Compound	Symmetry	Case	Functional	Net moment [μB per atom]
Se4Ta2Ti	#12	-	BEEF-vdW	0.2
Ir3MnPt	#160	at 2.5 GPa	GGA-PBEsol	0.2
BaGd2Se3	C2/m	+1.6% biaxial strain in the (100) plane	GGA-PBEsol	0.0
Co2Ni3Pt2	#65	-	GGA-PBEsol	0.9